Task: estimate the DFT (r2SCAN) result for AlN:Y (P63mc, [Y] = 1.3×10²¹ cm⁻³, 2.78% of Al sites) (periodic charge-neutral doping, pristine r2SCAN lattice constants, SOC not included) (remark: not checked against measurements).
Answer: mean energy of the Y d level in the conduction band relative to the VBM 5.82 eV, E_bottom(Y d level in CB) − EV 5.39 eV, E_max(Y d level in CB) − Ev 6.40 eV, electron occupancy of the resonant Y d level in the CB 0.0 % and percentage yttrium character of the resonant Y d level in the conduction band 45 %